First-principles data

| Compound | Symmetry | Method | Electrons per atom (filled shells, Ti 3d) | Band centre from the Fermi level (filled shells, Ti 3d) [eV] | Electrons per atom (filled shells, Cu 3d) | Band centre from the Fermi level (filled shells, Cu 3d) [eV] | Electrons per atom (filled shells, In 5s) | Band centre from the Fermi level (filled shells, In 5s) [eV] |
|---|---|---|---|---|---|---|---|---|
| Ti3Cu4In2 | P-3m1 | r2SCAN meta-GGA | 3.0 | -1.83 | 9.7 | -3.62 | 1.2 | -6.80 |